DFT results

We ran HSE06 hybrid DFT on a substitutional Zn atom next to a F interstitial in elemental silicon (charge 0, spin 1/2, about Cs symmetry, nucleus: Si with 3 Si at 2.32 to 2.34 Å and 1 Zn at 2.51 Å, with the most spin) (remark: the isotropic part lacks core polarization) and found that its ²⁹Si principal hyperfine coupling constant (smallest in magnitude) is -46.2 MHz, its intermediate-magnitude principal value of the ²⁹Si hyperfine tensor is -47.0 MHz and its largest-magnitude principal component of A(²⁹Si) is -180 MHz.